Computed values

With rev-vdW-DF2, we obtain for SiH3Br(ads) → SiH2Br(ads) + H(ads) on the Mo(111) surface (remark: this method missed its lab check; it probably has a faster way to split) an Ea from the adsorbed reactant of 0.03 eV and a saddle-point energy with respect to the gaseous reactant of -2.05 eV.